Ga2 S3 Te1 Zn1 (space group P1, #1)
functional: r²SCAN
remark: signs depend on the cell's orientation
piezoelectric strain coefficient (d31): 0.1 pC/N
piezoelectric strain coefficient (d32): -0.1 pC/N
piezoelectric strain coefficient (d33): 0.0 pC/N
piezoelectric strain coefficient (d34): 1.2 pC/N
piezoelectric strain coefficient (d35): 2.1 pC/N
piezoelectric strain coefficient (d36): -2.5 pC/N

copper aluminum chromium selenide CuAlCr4Se8 (space group F-43m, #216)
functional: r²SCAN and HSE06
remark: signs depend on the cell's orientation
piezoelectric strain coefficient (d14): -0.2 pC/N

Ge2 Li1 N3 (space group Cmc2_1, #36)
functional: r²SCAN
remark: signs depend on the cell's orientation
piezoelectric strain coefficient (d15): 3.8 pC/N
piezoelectric strain coefficient (d24): 1.1 pC/N
piezoelectric strain coefficient (d31): 1.4 pC/N
piezoelectric strain coefficient (d32): 1.0 pC/N
piezoelectric strain coefficient (d33): -2.6 pC/N

Al2 Cu2 S1 Se3 (space group C2, #5)
functional: r²SCAN
remark: signs depend on the cell's orientation
piezoelectric strain coefficient (d34): 1.8 pC/N
piezoelectric strain coefficient (d36): 0.8 pC/N

GaO (space group P41212)
functional: r²SCAN
remark: signs depend on the cell's orientation
piezoelectric strain coefficient (d14): -2.4 pC/N

W6PCl17 (space group C2)
functional: r²SCAN+U+rVV10 and PBEsol+U
remark: signs depend on the cell's orientation
piezoelectric strain coefficient (d14): -0.7 pC/N
piezoelectric strain coefficient (d16): 8.7 pC/N
piezoelectric strain coefficient (d21): 1.1 pC/N
piezoelectric strain coefficient (d22): 3.8 pC/N
piezoelectric strain coefficient (d23): 0.5 pC/N
piezoelectric strain coefficient (d25): 0.0 pC/N

KLaSi(CN2)4 (space group P21212)
functional: r²SCAN
remark: signs depend on the cell's orientation
piezoelectric strain coefficient (d14): 0.1 pC/N
piezoelectric strain coefficient (d25): 1.3 pC/N
piezoelectric strain coefficient (d36): -3.6 pC/N

Cu4 Mn1 S7 Si2 (space group C2, #5)
functional: r²SCAN and PBEsol+U
remark: signs depend on the cell's orientation
piezoelectric strain coefficient (d14): -2.9 pC/N
piezoelectric strain coefficient (d16): 2.1 pC/N
piezoelectric strain coefficient (d21): 1.1 pC/N
piezoelectric strain coefficient (d22): -0.5 pC/N
piezoelectric strain coefficient (d23): -0.5 pC/N
piezoelectric strain coefficient (d25): -2.1 pC/N

Ca1 La1 Mg1 Nb1 O6 (space group Cm, #8)
functional: r²SCAN
remark: signs depend on the cell's orientation
piezoelectric strain coefficient (d11): 0.7 pC/N
piezoelectric strain coefficient (d12): -0.3 pC/N
piezoelectric strain coefficient (d13): -1.2 pC/N
piezoelectric strain coefficient (d15): -2.6 pC/N
piezoelectric strain coefficient (d24): 17.8 pC/N
piezoelectric strain coefficient (d26): 8.2 pC/N

calcium tin oxide Ca3Sn2O7 (space group Cmc2_1, #36)
functional: r²SCAN
remark: signs depend on the cell's orientation
piezoelectric strain coefficient (d15): -1.1 pC/N
piezoelectric strain coefficient (d24): 0.8 pC/N
piezoelectric strain coefficient (d31): -1.8 pC/N
piezoelectric strain coefficient (d32): -1.4 pC/N
piezoelectric strain coefficient (d33): 3.1 pC/N

In4 N12 P6 S1 (space group Cm, #8)
functional: r²SCAN
remark: signs depend on the cell's orientation
piezoelectric strain coefficient (d11): -14.4 pC/N
piezoelectric strain coefficient (d12): -0.9 pC/N
piezoelectric strain coefficient (d13): -1.4 pC/N
piezoelectric strain coefficient (d15): -3.3 pC/N
piezoelectric strain coefficient (d24): -10.5 pC/N
piezoelectric strain coefficient (d26): -5.6 pC/N

Cu2MnSiS4 (space group Pmn21)
functional: r²SCAN and PBEsol+U
remark: signs depend on the cell's orientation
piezoelectric strain coefficient (d15): -1.8 pC/N
piezoelectric strain coefficient (d24): -3.6 pC/N
piezoelectric strain coefficient (d31): -2.1 pC/N
piezoelectric strain coefficient (d32): -1.7 pC/N
piezoelectric strain coefficient (d33): 3.4 pC/N

half-Heusler GdNiBi
functional: r²SCAN and HSE06
remark: signs depend on the cell's orientation
piezoelectric strain coefficient (d14): 4.6 pC/N

Gd3Lu13O24 (space group C2)
functional: r²SCAN and HSE06
remark: signs depend on the cell's orientation
piezoelectric strain coefficient (d14): -0.1 pC/N
piezoelectric strain coefficient (d16): -0.8 pC/N
piezoelectric strain coefficient (d21): -0.2 pC/N
piezoelectric strain coefficient (d22): -0.1 pC/N
piezoelectric strain coefficient (d23): 0.1 pC/N
piezoelectric strain coefficient (d25): 0.1 pC/N

calcium chloride hydroxide (space group P6_3mc, #186)
functional: r²SCAN
remark: signs depend on the cell's orientation
piezoelectric strain coefficient (d15): -8.9 pC/N
piezoelectric strain coefficient (d31): 7.3 pC/N
piezoelectric strain coefficient (d33): -22.9 pC/N

Ge2 O12 S1 Ta2 (space group Cc, #9)
functional: r²SCAN
remark: signs depend on the cell's orientation
piezoelectric strain coefficient (d31): -2.3 pC/N
piezoelectric strain coefficient (d32): -0.9 pC/N
piezoelectric strain coefficient (d33): 1.3 pC/N
piezoelectric strain coefficient (d35): 4.3 pC/N

Ga1 In1 S3 Se1 Zn1 (space group P1, #1)
functional: r²SCAN
remark: signs depend on the cell's orientation
piezoelectric strain coefficient (d11): 0.6 pC/N
piezoelectric strain coefficient (d12): -0.3 pC/N
piezoelectric strain coefficient (d13): 0.1 pC/N
piezoelectric strain coefficient (d14): -4.4 pC/N
piezoelectric strain coefficient (d15): 1.8 pC/N
piezoelectric strain coefficient (d16): -0.1 pC/N

CdGeAsP (space group Cc)
functional: r²SCAN
remark: signs depend on the cell's orientation
piezoelectric strain coefficient (d31): 1.5 pC/N
piezoelectric strain coefficient (d32): -1.5 pC/N
piezoelectric strain coefficient (d33): 0.0 pC/N
piezoelectric strain coefficient (d35): 0.1 pC/N

Se1 Te1 Zn2 (space group P3m1, #156)
functional: r²SCAN+rVV10 and r²SCAN
remark: signs depend on the cell's orientation
piezoelectric strain coefficient (d15): 1.3 pC/N
piezoelectric strain coefficient (d22): -2.5 pC/N
piezoelectric strain coefficient (d31): 0.0 pC/N
piezoelectric strain coefficient (d33): -0.1 pC/N

magnesium mercury telluride MgHg3Te4 (space group I-42m, #121)
functional: r²SCAN+rVV10 and r²SCAN
remark: signs depend on the cell's orientation
piezoelectric strain coefficient (d14): 4.7 pC/N
piezoelectric strain coefficient (d36): 4.8 pC/N

AgFe2GaTe4 (space group I-42m)
functional: r²SCAN+rVV10 and PBEsol+U
remark: signs depend on the cell's orientation
piezoelectric strain coefficient (d14): 4.3 pC/N
piezoelectric strain coefficient (d36): 8.1 pC/N

silver iron fluoride Ag3FeF8 (space group P1, #1)
functional: PBEsol+U
remark: signs depend on the cell's orientation
piezoelectric strain coefficient (d11): -1.6 pC/N
piezoelectric strain coefficient (d12): 1.5 pC/N
piezoelectric strain coefficient (d13): -0.2 pC/N
piezoelectric strain coefficient (d14): -1.6 pC/N
piezoelectric strain coefficient (d15): 0.3 pC/N
piezoelectric strain coefficient (d16): 2.6 pC/N

copper beryllium gallium sulfide CuBe2GaS4 (space group I-42m, #121)
functional: r²SCAN
remark: signs depend on the cell's orientation
piezoelectric strain coefficient (d14): -2.0 pC/N
piezoelectric strain coefficient (d36): -0.7 pC/N

Ge3 Si13 (space group P1, #1)
functional: r²SCAN
remark: signs depend on the cell's orientation
piezoelectric strain coefficient (d31): 0.0 pC/N
piezoelectric strain coefficient (d32): 0.0 pC/N
piezoelectric strain coefficient (d33): 0.0 pC/N
piezoelectric strain coefficient (d34): 0.0 pC/N
piezoelectric strain coefficient (d35): 0.0 pC/N
piezoelectric strain coefficient (d36): 0.0 pC/N